Computed values

Formula  Case  Method  Remark  Electron affinity χ [eV]
Sb2Te3  sheet  HSEsol  -  4.41
BiSbTe3  2D sheet, strained +3% along both in-plane axes  PBEsol+D3  doubtful  4.82
ordered AlSe0.5S0.5  2D sheet  DFT-PBEsol  -  3.94
PbSnO2  2D sheet, in-plane uniaxial ε = +2%, ⊥ shortest lattice translation, other dimensions kept constant  DFT-HSE06  -  1.96